{"formula": "SrV2O5", "sg": "P21/m", "case": "Rb_Sr center, 1 in 4", "xc": "r2SCAN", "remark": "doubtful", "total magnetic moment per cell [Bohr magnetons]": 0.007, "maximum local spin moment [Bohr magnetons]": 0.765}
{"formula": "(110) Pd8Si2S surface", "sg": "C2/m", "case": "3.8 Å film", "xc": "HSE06", "DOS near EF (about ±0.2 eV) [states/eV per atom]": 0.376}
{"formula": "FeWO4Cl", "sg": "P4/nmm", "case": "isolated sheet, 1 layer", "xc": "TASK", "remark": "not the ground state", "maximum local spin moment [Bohr magnetons]": 4.188}
{"formula": "Ba3ZnO4", "sg": "R-3c", "case": "neutral Ba_Zn center, 32-atom cell, from the pure elements", "xc": "PET-OMat-S (machine-learned potential)", "energy of formation [eV]": 0.4}
{"formula": "Fr2NaFeCl6", "sg": "Fm-3m", "xc": "optPBE-vdW", "maximum local spin moment [Bohr magnetons]": 3.855}
{"formula": "(100) YMn4Si2 surface", "sg": "Cmmm", "case": "9.6 Å film", "xc": "r2SCAN", "average nearest-neighbor distance ⟨dNN⟩ [angstrom]": 2.367, "film thickness t from the outermost nuclear positions [angstrom]": 7.984, "shortest nearest-neighbor distance [angstrom]": 2.173}
{"formula": "Y4Pd2Ag", "sg": "R-3m", "xc": "PBEsol", "bulk modulus B0 [GPa]": 74}
{"formula": "(110) Zr3Fe2Cu surface", "sg": "P4/mmm", "case": "4.4 Å film", "xc": "PBEsol", "WF [eV]": 3.8}
{"formula": "Sc3PdAg3O8", "sg": "C2/m", "case": "Cd_Ag center (site 2 of 2), 1 in 6", "xc": "r2SCAN+D3(BJ)", "total magnetic moment per cell [Bohr magnetons]": 1, "maximum local spin moment [Bohr magnetons]": 0.305}
{"formula": "BaPtAl2", "sg": "R3m", "case": "neutral V_Al center (site 1 of 2), 32-atom cell", "xc": "r2SCAN", "DOS near EF (about ±0.4 eV) [states/eV per atom]": 0.622}
{"formula": "(010) PbO2 surface", "sg": "Pnnm", "case": "12.5 Å film", "xc": "HSE06", "conduction band minimum below the vacuum level [eV]": 7.6}
{"formula": "(100) BaAg2GaSn surface", "sg": "P4/nmm", "case": "4.7 Å film", "xc": "r2SCAN", "computed band gap [eV]": 0.0}
{"formula": "CuAl4", "sg": "I4/mmm", "case": "neutral Al_Cu center, 25-atom cell, Al-rich", "xc": "SevenNet-l3i5 (machine-learned potential)", "energy of formation [eV]": 0.4}
{"formula": "Ni6Sb", "sg": "P4/mmm", "case": "neutral Ni_Sb center, 28-atom cell, Sb-rich", "xc": "r2SCAN+rVV10", "energy of formation [eV]": 1.7}
{"formula": "NbTi2SiC4", "sg": "P3m1", "case": "N_C center (next to 3 Si and 1 Ti), 1 in 16", "xc": "PBEsol", "DOS near EF (about ±0.4 eV) [states/eV per atom]": 0.377}
{"formula": "ordered Zr0.8Ti0.2C", "sg": "C2/m", "case": "Sc_Zr center (site 1 of 2), 1 in 12", "xc": "PBEsol", "energy of substitution [eV]": 1.0}
{"formula": "(100) Li2SrSnSe4 surface", "sg": "I-42m", "case": "3.5 Å film", "xc": "HISS+SOC", "conduction band minimum below the vacuum level [eV]": 3.6}
{"formula": "BaSrCaFeO6", "sg": "F-43m", "case": "Sc_Ca center, 1 in 4", "xc": "HISS", "total magnetic moment per cell [Bohr magnetons]": 15, "maximum local spin moment [Bohr magnetons]": 2.765}
{"formula": "PtPd2Ge4", "sg": "R-3m", "xc": "PBEsol", "DOS near EF (about ±0.2 eV) [states/eV per atom]": 0.346}
{"formula": "(001) HfZrSn surface", "sg": "Pnma", "case": "13.6 Å film", "xc": "PBEsol", "WF [eV]": 3.3}
{"formula": "Pb6SSe3Te2", "sg": "P4mm", "case": "neutral S_Se center (site 3 of 3), 24-atom cell, from the pure elements", "xc": "PET-OMat-S (machine-learned potential)", "energy of formation [eV]": 0.1}
{"formula": "FrTl3I4", "sg": "Cmmm", "case": "In_Tl center (site 1 of 2), 1 in 12", "xc": "r2SCAN+rVV10", "computed largest gap near EF [eV]": 2.271, "computed energy separation between the highest filled and lowest empty states [eV]": 2.271}
{"formula": "HfO2", "sg": "Pca21", "case": "Sc_Hf center, 1 in 8", "measured": "undoped HfO2 (phase not stated): band gap 5.8 eV", "xc": "HSE06", "computed largest gap near EF [eV]": 4.710, "computed energy separation between the highest filled and lowest empty states [eV]": 0.949, "total magnetic moment per cell [Bohr magnetons]": 1, "maximum local spin moment [Bohr magnetons]": 0.590}
{"formula": "A15 Nb3Au", "case": "Ca_Nb center, 1 in 24", "xc": "r2SCAN+SOC", "DOS near EF (about ±0.4 eV) [states/eV per atom]": 1.040}